First-principles data

YSc3Ir4 [P4/mmm] by r2SCAN => formation energy -1.02 eV/atom
Ca₆PbO₈ [No. 225] by r2SCAN => formation energy -2.79 eV/atom